formula & system & method & remark & result \\
\hline
amorphous indium gallium oxide with an atomic In:Ga ratio of 2:1 & In atom (bonded to 6 O; 2.98 Å from the defect) at an O vacancy holding one H (charge +1; as H on metal; the missing O was bonded to 4 In; nearest metals In at 2.0 Å, In at 2.3 Å, In at 2.4 Å, In at 2.5 Å and In at 3.3 Å) & r2SCAN & such values missed their lab check, which had only other elements; a learned potential made the glass; includes a lasting rearrangement of the glass & quadrupole coupling C_Q of ¹¹⁵In 191 MHz; field-gradient asymmetry η 0.71 \\
amorphous In-Ga-Zn oxide (In:Ga:Zn = 3:2:1) & In atom (bonded to 6 O; 3.81 Å from the defect) at an O vacancy holding one H (charge -1; as H on metal; the missing O was bonded to 1 In, 1 Ga and 1 Zn; nearest metals Zn at 1.9 Å, Ga at 1.9 Å, In at 2.2 Å, Ga at 3.2 Å and In at 3.7 Å) & LAK on r²SCAN geometries & such values missed their lab check, which had only other elements; a learned potential made the glass; metals trap two of the electrons, and in HSE06 such forms are almost never as stable as charge +1 & quadrupole coupling C_Q of ¹¹⁵In 264 MHz \\
amorphous indium zinc oxide with an atomic In:Zn ratio of 1:3 & In atom (bonded to 6 O; to 5 O without the defect; 3.42 Å from the defect) at an O vacancy holding two H (charge +2; as one H on metal and a hydroxyl; the missing O was bonded to 4 Zn; nearest metals Zn at 1.9 Å, Zn at 1.9 Å, Zn at 2.1 Å, Zn at 3.2 Å and Zn at 3.4 Å) & r2SCAN & such values missed their lab check, which had only other elements; a learned potential made the glass & quadrupole coupling C_Q of ¹¹⁵In -221 MHz; field-gradient asymmetry η 0.80 \\
amorphous In-Ga-Zn oxide (In:Ga:Zn = 2:3:1) & In atom (bonded to 6 O at 2.08 to 2.41 Å) (the higher in coupling of 2 such), defect-free, quenched sample 5 & HSE06 on r²SCAN geometries & such values missed their lab check, which had only other elements; a learned potential made the glass & quadrupole coupling C_Q of ¹¹⁵In 406 MHz \\
amorphous In-Ga-Zn oxide (In:Ga:Zn = 1:1:2) & In atom (bonded to 5 O at 2.10 to 2.17 Å), defect-free, quenched sample 8 & HSE06 on r²SCAN geometries & such values missed their lab check, which had only other elements; a learned potential made the glass & quadrupole coupling C_Q of ¹¹⁵In 162 MHz \\
amorphous InGaZnO4 & In atom (with a share of the trapped electrons; neighbours O at 2.21, 2.25, 2.26 and 2.28 Å; nearest metal In at 2.83 Å; 1.59 Å from the defect) at an O vacancy with one H 3.5 Å away (charge -1; as H on metal; the missing O was bonded to 3 In and 1 Ga; the metals nearest to the vacant site are In at 1.6 Å, In at 1.8 Å, In at 2.2 Å, Zn at 3.5 Å and Ga at 3.6 Å) & HSE06 on r²SCAN geometries & such values missed their lab check, which had only other elements; a learned potential made the glass; metals trap two of the electrons, and in HSE06 such forms are almost never as stable as charge +1 & quadrupole coupling C_Q of ¹¹⁵In -216 MHz; field-gradient asymmetry η 0.47 \\
amorphous-phase In2O3 & In atom (bonded to 5 O; 3.65 Å from the defect) at an O vacancy with one H 2.1 Å away (charge -1; as H on metal; the missing O was bonded to 3 In; the metals nearest to the vacant site are In at 1.6 Å, In at 1.8 Å, In at 2.1 Å, In at 3.6 Å and In at 3.8 Å) & LAK on r²SCAN geometries & such values missed their lab check, which had only other elements; a learned potential made the glass; it may ionize in a larger cell; metals trap two of the electrons, and in HSE06 such forms are almost never as stable as charge +1 & quadrupole coupling C_Q of ¹¹⁵In 224 MHz \\
amorphous indium zinc oxide with an atomic In:Zn ratio of 1:1 & In atom (bonded to 6 O; 3.48 Å from the defect) at an O vacancy holding one H (charge +1; as H on metal; the missing O was bonded to 2 In and 2 Zn; nearest metals Zn at 1.9 Å, In at 2.1 Å, Zn at 2.6 Å, In at 3.0 Å and In at 3.6 Å) & r2SCAN & such values missed their lab check, which had only other elements; a learned potential made the glass; the sign means little, as η is near 1 & quadrupole coupling C_Q of ¹¹⁵In -112 MHz; field-gradient asymmetry η 0.91 \\
amorphous indium zinc oxide with an atomic In:Zn ratio of 5:1 & In atom (bonded to 6 O at 2.14 to 2.29 Å), defect-free, quenched sample 7 & HSE06 on r²SCAN geometries & such values missed their lab check, which had only other elements; a learned potential made the glass & quadrupole coupling C_Q of ¹¹⁵In 161 MHz \\
amorphous In-Zn oxide (In:Zn = 2:1) & In atom (bonded to 4 O and 1 H; to 5 O without the defect; 2.15 Å from the defect) at an O vacancy holding one H (charge +1; as H on metal; the missing O was bonded to 4 In and 1 Zn; nearest metals Zn at 2.1 Å, In at 2.3 Å, In at 2.3 Å, In at 2.5 Å and In at 2.7 Å) & HSE06 on r²SCAN geometries & such values missed their lab check, which had only other elements; a learned potential made the glass & quadrupole coupling C_Q of ¹¹⁵In -267 MHz \\
amorphous 5:1:6 indium-gallium-zinc oxide & In atom (bonded to 5 O; 3.81 Å from the defect) at an O vacancy holding two H (charge +2; as one H on metal and a hydroxyl; the missing O was bonded to 2 In and 1 Ga; nearest metals Ga at 1.8 Å, In at 2.3 Å, In at 2.4 Å, Zn at 3.4 Å and Zn at 3.7 Å) & LAK on r²SCAN geometries & such values missed their lab check, which had only other elements; a learned potential made the glass & quadrupole coupling C_Q of ¹¹⁵In 319 MHz \\
amorphous indium zinc oxide with an atomic In:Zn ratio of 1:2 & In atom (bonded to 5 O; 3.53 Å from the defect) at an O vacancy holding one H (charge +1; as H on metal; the missing O was bonded to 1 In and 3 Zn; nearest metals Zn at 1.9 Å, Zn at 2.0 Å, In at 2.3 Å, Zn at 2.6 Å and Zn at 3.4 Å) & HSE06 on r²SCAN geometries & such values missed their lab check, which had only other elements; a learned potential made the glass & quadrupole coupling C_Q of ¹¹⁵In -110 MHz \\